First-principles data

| compound | system | method | remark | result |
|---|---|---|---|---|
| gas-phase reaction MoOF4 + Si(OCH3)(OSiH3)3 → MoO(CH3O)F3 + SiF(OSiH3)3 | second reactant: a molecular model of a methoxy group; surface modeled: silica | transition-state theory with Eckart tunneling on PW6B95-D3(BJ)//ωB97X-D3(BJ) | not checked against measurements; overstated, as the saddle lies below the reactants | log10 k at 100 °C (high-pressure limit, k in cm³ molecule⁻¹ s⁻¹) -17.0; log10 k at 200 °C (high-pressure limit, k in cm³ molecule⁻¹ s⁻¹) -17.0; log10 k at 300 °C (high-pressure limit, k in cm³ molecule⁻¹ s⁻¹) -16.9; log10 k at 400 °C (high-pressure limit, k in cm³ molecule⁻¹ s⁻¹) -16.9 |
| IrCl(CO)$_{2}$ + SiH$_{2}$Cl$_{2}$ → Ir(SiH$_{2}$Cl)Cl$_{2}$(CO)$_{2}$ (gas phase, oxidative addition) | - | transition-state theory with Eckart tunneling on ωB97M-V//ωB97X-D3(BJ) | this method missed its lab check on rates; overstated, as the saddle lies below the reactants; may be far slower at low pressure | log10 k at 100 °C (high-pressure limit, k in cm³ molecule⁻¹ s⁻¹) -11.2; log10 k at 200 °C (high-pressure limit, k in cm³ molecule⁻¹ s⁻¹) -12.1; log10 k at 300 °C (high-pressure limit, k in cm³ molecule⁻¹ s⁻¹) -12.7; log10 k at 400 °C (high-pressure limit, k in cm³ molecule⁻¹ s⁻¹) -13.1 |
| gas-phase ligand-exchange reaction TaI$_{5}$ + Al(C$_{2}$H$_{5}$)$_{3}$ → Ta(C$_{2}$H$_{5}$)I$_{4}$ + Al(C$_{2}$H$_{5}$)$_{2}$I | - | transition-state theory with Eckart tunneling on r²SCAN-D4//ωB97X-D3(BJ) | not checked against measurements; overstated, as the saddle lies below the reactants | log10 k at 100 °C (high-pressure limit, k in cm³ molecule⁻¹ s⁻¹) -14.1; log10 k at 200 °C (high-pressure limit, k in cm³ molecule⁻¹ s⁻¹) -14.6; log10 k at 300 °C (high-pressure limit, k in cm³ molecule⁻¹ s⁻¹) -14.9; log10 k at 400 °C (high-pressure limit, k in cm³ molecule⁻¹ s⁻¹) -15.1 |
| gas-phase proton-transfer reaction MoOF$_{4}$ + HI → MoOF$_{3}$I + HF | - | transition-state theory with Eckart tunneling on PBE0-D3(BJ)//ωB97X-D3(BJ) | the same calculation in ωB97M-V missed its lab check on rates; part of the path wasn't followed, so the barrier may be higher | log10 k at 100 °C (high-pressure limit, k in cm³ molecule⁻¹ s⁻¹) -20.5; log10 k at 200 °C (high-pressure limit, k in cm³ molecule⁻¹ s⁻¹) -19.0; log10 k at 300 °C (high-pressure limit, k in cm³ molecule⁻¹ s⁻¹) -17.9; log10 k at 400 °C (high-pressure limit, k in cm³ molecule⁻¹ s⁻¹) -17.1 |
| gas-phase ligand-exchange reaction Pt(CH$_{2}$CHCH$_{2}$)$_{2}$ + Zn(C$_{2}$H$_{5}$)$_{2}$ → Pt(CH$_{2}$CHCH$_{2}$)(C$_{2}$H$_{5}$) + Zn(CH$_{2}$CHCH$_{2}$)(C$_{2}$H$_{5}$) | - | transition-state theory with Eckart tunneling on ωB97M-V//ωB97X-D3(BJ) | not checked against measurements | log10 k at 100 °C (high-pressure limit, k in cm³ molecule⁻¹ s⁻¹) -21.7; log10 k at 200 °C (high-pressure limit, k in cm³ molecule⁻¹ s⁻¹) -19.9; log10 k at 300 °C (high-pressure limit, k in cm³ molecule⁻¹ s⁻¹) -19.1; log10 k at 400 °C (high-pressure limit, k in cm³ molecule⁻¹ s⁻¹) -18.5 |
| gas-phase addition of H$_{2}$O to MoOCl$_{3}$ to form Mo(OH)$_{2}$Cl$_{3}$ | - | transition-state theory with Eckart tunneling on ωB97M-V//ωB97X-D3(BJ) | not checked against measurements; may be far slower at low pressure | log10 k at 100 °C (high-pressure limit, k in cm³ molecule⁻¹ s⁻¹) -24.9; log10 k at 200 °C (high-pressure limit, k in cm³ molecule⁻¹ s⁻¹) -22.7; log10 k at 300 °C (high-pressure limit, k in cm³ molecule⁻¹ s⁻¹) -21.2; log10 k at 400 °C (high-pressure limit, k in cm³ molecule⁻¹ s⁻¹) -20.1 |
| gas-phase reaction Si(CH3)3(OCH3) + Si(OH)(OSiH3)3 → Si(OH)(CH3)3 + Si(OCH3)(OSiH3)3 | second reactant: a molecular model of a lone silanol; surface modeled: silica | transition-state theory with Eckart tunneling on ωB97M-V//ωB97X-D3(BJ) | not checked against measurements; part of the path wasn't followed, so the barrier may be higher | log10 k at 100 °C (high-pressure limit, k in cm³ molecule⁻¹ s⁻¹) -28.5; log10 k at 200 °C (high-pressure limit, k in cm³ molecule⁻¹ s⁻¹) -26.4; log10 k at 300 °C (high-pressure limit, k in cm³ molecule⁻¹ s⁻¹) -24.9; log10 k at 400 °C (high-pressure limit, k in cm³ molecule⁻¹ s⁻¹) -23.9 |
| gas-phase reaction SiCl(CH3)3 + Si(NH2)3 → Si(CH3)3 + SiCl(NH2)3 | second reactant: a molecular model of a K centre, which is a threefold Si with an unpaired electron; surface modeled: silicon nitride | transition-state theory with Eckart tunneling on PW6B95-D3(BJ)//ωB97X-D3(BJ) | not checked against measurements | log10 k at 100 °C (high-pressure limit, k in cm³ molecule⁻¹ s⁻¹) -22.0; log10 k at 200 °C (high-pressure limit, k in cm³ molecule⁻¹ s⁻¹) -20.5; log10 k at 300 °C (high-pressure limit, k in cm³ molecule⁻¹ s⁻¹) -19.6; log10 k at 400 °C (high-pressure limit, k in cm³ molecule⁻¹ s⁻¹) -18.9 |
| gas-phase proton-transfer reaction B(CH$_{3}$)$_{3}$ + HCOOH → B(CH$_{3}$)$_{2}$(OCHO) + CH$_{4}$ | - | transition-state theory with Eckart tunneling on ωB97M-V//ωB97X-D3(BJ) | this method missed its lab check on rates | log10 k at 100 °C (high-pressure limit, k in cm³ molecule⁻¹ s⁻¹) -20.8; log10 k at 200 °C (high-pressure limit, k in cm³ molecule⁻¹ s⁻¹) -19.7; log10 k at 300 °C (high-pressure limit, k in cm³ molecule⁻¹ s⁻¹) -18.9; log10 k at 400 °C (high-pressure limit, k in cm³ molecule⁻¹ s⁻¹) -18.3 |
| gas-phase oxidative addition Rh(acac)(cod) + NH3 → RhH(acac)(NH2)(cod) | acac: acetylacetonate, cod: 1,5-cyclooctadiene | transition-state theory with Eckart tunneling on PBE0-D3(BJ)//ωB97X-D3(BJ) | the same calculation in ωB97M-V missed its lab check on rates; may be far slower at low pressure | log10 k at 100 °C (high-pressure limit, k in cm³ molecule⁻¹ s⁻¹) -36.5; log10 k at 200 °C (high-pressure limit, k in cm³ molecule⁻¹ s⁻¹) -31.6; log10 k at 300 °C (high-pressure limit, k in cm³ molecule⁻¹ s⁻¹) -28.4; log10 k at 400 °C (high-pressure limit, k in cm³ molecule⁻¹ s⁻¹) -26.1 |
| the gas-phase addition MoOCl4 + BH3 → MoH(BH2O)Cl4 | - | transition-state theory with Eckart tunneling on ωB97M-V//ωB97X-D3(BJ) | not checked against measurements; one step's saddle wasn't found in DFT; may be far slower at low pressure | log10 k at 100 °C (high-pressure limit, k in cm³ molecule⁻¹ s⁻¹) -15.1; log10 k at 200 °C (high-pressure limit, k in cm³ molecule⁻¹ s⁻¹) -14.6; log10 k at 300 °C (high-pressure limit, k in cm³ molecule⁻¹ s⁻¹) -14.3; log10 k at 400 °C (high-pressure limit, k in cm³ molecule⁻¹ s⁻¹) -14.0 |
| reaction of SiH$_{2}$I$_{2}$ with SiH$_{4}$ to form SiH$_{3}$SiHI$_{2}$ and H$_{2}$ in the gas phase | - | transition-state theory with Eckart tunneling on ωB97M-V//ωB97X-D3(BJ) | not checked against measurements | log10 k at 100 °C (high-pressure limit, k in cm³ molecule⁻¹ s⁻¹) -51.0; log10 k at 200 °C (high-pressure limit, k in cm³ molecule⁻¹ s⁻¹) -43.1; log10 k at 300 °C (high-pressure limit, k in cm³ molecule⁻¹ s⁻¹) -37.8; log10 k at 400 °C (high-pressure limit, k in cm³ molecule⁻¹ s⁻¹) -34.0 |
| gas-phase ligand-exchange reaction SiBr$_{4}$ + BH$_{3}$ → SiHBr$_{3}$ + BH$_{2}$Br | - | transition-state theory with Eckart tunneling on PBE0-D3(BJ)//ωB97X-D3(BJ) | not checked against measurements | log10 k at 100 °C (high-pressure limit, k in cm³ molecule⁻¹ s⁻¹) -18.4; log10 k at 200 °C (high-pressure limit, k in cm³ molecule⁻¹ s⁻¹) -17.2; log10 k at 300 °C (high-pressure limit, k in cm³ molecule⁻¹ s⁻¹) -16.4; log10 k at 400 °C (high-pressure limit, k in cm³ molecule⁻¹ s⁻¹) -15.8 |
| gas-phase ligand exchange Pt(acac)2 + SiH2Cl2 → Pt(acac)Cl + SiH2ClOC(CH3)(CHC(CH3)(O)) | acac: acetylacetonate | transition-state theory with Eckart tunneling on PW6B95-D3(BJ)//ωB97X-D3(BJ) | not checked against measurements | log10 k at 100 °C (high-pressure limit, k in cm³ molecule⁻¹ s⁻¹) -30.1; log10 k at 200 °C (high-pressure limit, k in cm³ molecule⁻¹ s⁻¹) -26.9; log10 k at 300 °C (high-pressure limit, k in cm³ molecule⁻¹ s⁻¹) -24.8; log10 k at 400 °C (high-pressure limit, k in cm³ molecule⁻¹ s⁻¹) -23.3 |
| RhCl(PF₃)₂ + N₂H₄ → Rh(NH₂)₂Cl(PF₃)₂ (gas phase, oxidative addition) | - | transition-state theory with Eckart tunneling on ωB97M-V//ωB97X-D3(BJ) | this method missed its lab check on rates; spin-contaminated; needs a change of spin, so may be far slower; may be far slower at low pressure; the pair may be trapped as a complex | common logarithm of the limiting high-pressure second-order rate constant in cm³/(molecule·s) at 100 °C via the singlet pathway -24.1; common logarithm of the limiting high-pressure second-order rate constant in cm³/(molecule·s) at 200 °C via the singlet pathway -22.1; common logarithm of the limiting high-pressure second-order rate constant in cm³/(molecule·s) at 300 °C via the singlet pathway -20.8; common logarithm of the limiting high-pressure second-order rate constant in cm³/(molecule·s) at 400 °C via the singlet pathway -19.8 |
| gas-phase reaction Hf(CH3O)3Cp + HOSiH2OSiH2OH → Hf(OSiH2OSiH2OH)(CH3O)3 + CpH | second reactant: a molecular model of a pair of neighbouring silanols; surface modeled: silica | transition-state theory with Eckart tunneling on PBE0-D3(BJ)//ωB97X-D3(BJ) | not checked against measurements; a proton relay through the neighboring OH wasn't searched, and can be far lower; another of the model's groups binds in the highest saddle, which may lie too low | log10 k at 100 °C (high-pressure limit, k in cm³ molecule⁻¹ s⁻¹) -16.3; log10 k at 200 °C (high-pressure limit, k in cm³ molecule⁻¹ s⁻¹) -16.5; log10 k at 300 °C (high-pressure limit, k in cm³ molecule⁻¹ s⁻¹) -16.5; log10 k at 400 °C (high-pressure limit, k in cm³ molecule⁻¹ s⁻¹) -16.5 |
| gas-phase protolysis Ir(acac)3 + HCl → Ir(acac)2Cl + Hacac | Hacac: acetylacetone (enol), acac: acetylacetonate | transition-state theory with Eckart tunneling on r²SCAN-D4//ωB97X-D3(BJ) | the same calculation in ωB97M-V missed its lab check on rates | log10 k at 100 °C (high-pressure limit, k in cm³ molecule⁻¹ s⁻¹) -28.2; log10 k at 200 °C (high-pressure limit, k in cm³ molecule⁻¹ s⁻¹) -24.9; log10 k at 300 °C (high-pressure limit, k in cm³ molecule⁻¹ s⁻¹) -22.8; log10 k at 400 °C (high-pressure limit, k in cm³ molecule⁻¹ s⁻¹) -21.3 |
| gas-phase reaction HN(CH3)2 + SiH(NH2)3 → H2 + Si(NH2)3(N(CH3)2) | second reactant: a molecular model of a hydride on nitride; surface modeled: silicon nitride | transition-state theory with Eckart tunneling on ωB97M-V//ωB97X-D3(BJ) | not checked against measurements | log10 k at 100 °C (high-pressure limit, k in cm³ molecule⁻¹ s⁻¹) -30.3; log10 k at 200 °C (high-pressure limit, k in cm³ molecule⁻¹ s⁻¹) -27.3; log10 k at 300 °C (high-pressure limit, k in cm³ molecule⁻¹ s⁻¹) -25.2; log10 k at 400 °C (high-pressure limit, k in cm³ molecule⁻¹ s⁻¹) -23.8 |
| gas-phase ligand exchange Ru(EtCp)(dmpd) + Al(CH3)3 → Ru(dmpd)(CH3) + Al(EtCp)(CH3)2 | dmpd: 2,4-dimethylpentadienyl | transition-state theory with Eckart tunneling on PBE0-D3(BJ)//ωB97X-D3(BJ) | not checked against measurements; in ωB97M-V at 300 °C it's limited by the products' separation, so only an upper bound | log10 k at 100 °C (high-pressure limit, k in cm³ molecule⁻¹ s⁻¹) -40.8; log10 k at 200 °C (high-pressure limit, k in cm³ molecule⁻¹ s⁻¹) -33.8; log10 k at 300 °C (high-pressure limit, k in cm³ molecule⁻¹ s⁻¹) -29.3; log10 k at 400 °C (high-pressure limit, k in cm³ molecule⁻¹ s⁻¹) -26.2 |
| gas-phase abstraction Ru(PhEt)(chd) + OH → Ru(cyclo[C(CHCH3)CHCHCHCHCH])(chd) + H2O | PhEt: ethylbenzene, chd: 1,3-cyclohexadiene | transition-state theory with Eckart tunneling on PW6B95-D3(BJ)//ωB97X-D3(BJ) | not checked against measurements; in ωB97M-V at 300 °C it's limited by collisions, so only an upper bound; overstated, as the saddle lies below the reactants; a second search found a slower path, over a saddle | log10 k at 100 °C (high-pressure limit, k in cm³ molecule⁻¹ s⁻¹) -9.3; log10 k at 200 °C (high-pressure limit, k in cm³ molecule⁻¹ s⁻¹) -9.2; log10 k at 300 °C (high-pressure limit, k in cm³ molecule⁻¹ s⁻¹) -9.2; log10 k at 400 °C (high-pressure limit, k in cm³ molecule⁻¹ s⁻¹) -9.4 |
| exchange reaction Ir(acac)(CO)$_{2}$ (g) + BH$_{3}$ (g) → IrH(CO)$_{2}$ (g) + BH$_{2}$OC(CH$_{3}$)(CHC(CH$_{3}$)(O)) (g) | acac: acetylacetonate | transition-state theory with Eckart tunneling on r²SCAN-D4//ωB97X-D3(BJ) | not checked against measurements; overstated, as the saddle lies below the reactants | log10 k at 100 °C (high-pressure limit, k in cm³ molecule⁻¹ s⁻¹) -10.6; log10 k at 200 °C (high-pressure limit, k in cm³ molecule⁻¹ s⁻¹) -11.2; log10 k at 300 °C (high-pressure limit, k in cm³ molecule⁻¹ s⁻¹) -11.5; log10 k at 400 °C (high-pressure limit, k in cm³ molecule⁻¹ s⁻¹) -11.7 |
| Pt(CH$_{3}$)$_{2}$ + N$_{2}$H$_{4}$ → Pt(CH$_{3}$)$_{2}$(NH$_{2}$)$_{2}$ (gas phase, oxidative addition) | - | transition-state theory with Eckart tunneling on r²SCAN-D4//ωB97X-D3(BJ) | the same calculation in ωB97M-V missed its lab check on rates; spin-contaminated; may be far slower at low pressure | log10 k at 100 °C (high-pressure limit, k in cm³ molecule⁻¹ s⁻¹) -16.6; log10 k at 200 °C (high-pressure limit, k in cm³ molecule⁻¹ s⁻¹) -16.1; log10 k at 300 °C (high-pressure limit, k in cm³ molecule⁻¹ s⁻¹) -15.7; log10 k at 400 °C (high-pressure limit, k in cm³ molecule⁻¹ s⁻¹) -15.4 |
| gas-phase reaction NH3 + cyclo[OSiH2OSiH2OSiH2] → NH2SiH2OSiH2OSiH2OH | second reactant: a molecular model of a siloxane ring of three Si; surface modeled: silica | transition-state theory with Eckart tunneling on ωB97M-V//ωB97X-D3(BJ) | not checked against measurements | log10 k at 100 °C (high-pressure limit, k in cm³ molecule⁻¹ s⁻¹) -29.4; log10 k at 200 °C (high-pressure limit, k in cm³ molecule⁻¹ s⁻¹) -25.9; log10 k at 300 °C (high-pressure limit, k in cm³ molecule⁻¹ s⁻¹) -23.6; log10 k at 400 °C (high-pressure limit, k in cm³ molecule⁻¹ s⁻¹) -21.9 |
| the gas-phase protolysis MoF6 + HI → MoF5I + HF | - | transition-state theory with Eckart tunneling on PW6B95-D3(BJ)//ωB97X-D3(BJ) | the same calculation in ωB97M-V missed its lab check on rates | log10 k at 100 °C (high-pressure limit, k in cm³ molecule⁻¹ s⁻¹) -26.4; log10 k at 200 °C (high-pressure limit, k in cm³ molecule⁻¹ s⁻¹) -23.5; log10 k at 300 °C (high-pressure limit, k in cm³ molecule⁻¹ s⁻¹) -21.6; log10 k at 400 °C (high-pressure limit, k in cm³ molecule⁻¹ s⁻¹) -20.2 |